MoO₅Pt in Cmcm, no. 63 | r2SCAN+rVV10 | net spin moment 0.00 μB/atom
CoGeMo2Se6 in P21/c | r2SCAN+rVV10 | net spin moment 0.00 μB/atom
Ti3Nb2Sb in P3c1 | r2SCAN meta-GGA | net spin moment 0.00 μB/atom
Ga₂Te in P3̄m1, no. 164 | r2SCAN+rVV10 | net spin moment 0.00 μB/atom
Zn2FeScO5 in Pnnm | r2SCAN+U | net spin moment 0.00 μB/atom
Cu₂HfNb in Pccm, no. 49 | r2SCAN meta-GGA | net spin moment 0.00 μB/atom
InMgO₂ in Pnnm, no. 58 | r2SCAN meta-GGA | net spin moment 0.00 μB/atom
BaAg2SiS4 in I-42m | r2SCAN meta-GGA | net spin moment 0.00 μB/atom
AgAlTi2O6 in P21/m | r2SCAN meta-GGA | net spin moment 0.00 μB/atom
AlFeMo₂Na₂O₁₀ in P1, no. 1 | r2SCAN+U | net spin moment 0.00 μB/atom
Al₄Be₁₅O₂₁ in P31m, no. 157 | HSE06 hybrid DFT | net spin moment 0.00 μB/atom
F₅PdV in P4₂/mnm, no. 136 | r2SCAN+U | net spin moment 0.00 μB/atom
Mo₂N₃Y in P6̄2m, no. 189 | r2SCAN meta-GGA | net spin moment 0.00 μB/atom
BGa in Cccm, no. 66 | r2SCAN meta-GGA | net spin moment 0.00 μB/atom
BiGa₂O₅ in P1̄, no. 2 | r2SCAN+rVV10 | net spin moment 0.00 μB/atom
BaC₃Mg₂Y₂ in P1̄, no. 2 | r2SCAN meta-GGA (remark: the magnetic order is undecided) | net spin moment 0.01 μB/atom